With MACE-MPA-0 (machine-learned potential), we obtain for Bi<sub>2</sub>O<sub>2</sub>Te in I4/mmm (biaxially strained by -0.8% in the (110) plane) an average volume per atom of 20.4 Å^3/atom. Calculations on TaAs in I4<sub>1</sub>md (shear strain of +3% between the [001] and [110] directions) with GGA-PBEsol yield an E<sub>strain</sub> of 4.115 meV/atom and a τ of 2.650 GPa. With r2SCAN+rVV10, we obtain for 2H-MoTe<sub>2</sub> in P6<sub>3</sub>/mmc (biaxially strained by -1% in the (0001) plane) an E<sub>strain</sub> of 2.690 meV/atom and a half-trace of the in-plane stress tensor (compression negative) of -1.591 GPa. With HISS, we obtain for WZnAl<sub>2</sub> in I-4m2 (under 10 GPa pressure) a lowest zone-centre optic mode frequency (negative when imaginary) of 160.3 cm^-1. Calculations on Sr₃AuN in Pm-3m, cubic with TM yield an average volume per atom of 27.4 Å^3/atom. Calculations on AlGaTeSe<sub>2</sub> in Cm with DD-r2SCANH yield a calculated energy band gap of 1.02 eV. Calculations on Al<sub>6</sub>P<sub>5</sub>Sb in P3m1 with r²SCAN yield an E<sub>form</sub> of -0.61 eV per atom. With vdW-DF2, we obtain for Mg<sub>2</sub>VI<sub>6</sub> in P-31m an average volume per atom of 37.0 Å^3/atom. With r²SCAN, we obtain for VNi5 in C2/m a minimum distance from Ni to its nearest neighbors of 2.447 Å and a largest Ni–ligand distance in the first coordination shell of 2.503 Å. Calculations on SrAg<sub>2</sub>In in F-43m with DFT-LDA (remark: without LO-TO splitting) yield a maximum zone-center phonon frequency (no LO-TO splitting) of 171 cm^-1. Calculations on Ti<sub>4</sub>IrAg in P4/mmm with GGA-PBEsol (remark: without LO-TO splitting) yield a maximum zone-center phonon frequency (no LO-TO splitting) of 343 cm^-1. With PET-OMAD-S (machine-learned potential), we obtain for SrGaAlS<sub>4</sub> in P4/nbm a lowest zone-centre optic mode frequency (negative when imaginary) of 57.72 cm^-1. With r²SCAN, we obtain for Pb<sub>2</sub>CdSnS<sub>4</sub> in R-3m a lowest zone-centre optic mode frequency (negative when imaginary) of 35.45 cm^-1. Calculations on Zr2TaNbGe2 in Immm with GGA-PBEsol yield an average volume per atom of 18.2 Å^3/atom. With TPSS, we obtain for SrPtAl<sub>3</sub> in I4mm an average volume per atom of 20.7 Å^3/atom. With WC, we obtain for NbVSi in P4/nmm a N(E) within ~0.2 eV of E<sub>F</sub> of 0.539 states/eV per atom.